Simulation summary

According to HSE, the point defect Bi_{Hf} in monoclinic hafnium oxide (P21/c) (charge 0, spin 1/2, about C1 symmetry, nucleus: O with 2 Hf at 2.03 to 2.11 Å and 1 Bi at 2.13 Å, 2.13 Å from the atom with the most spin) (remark: this charge is never the stable one) has a net p spin on the atom (in its PAW sphere) of 0.094 electrons.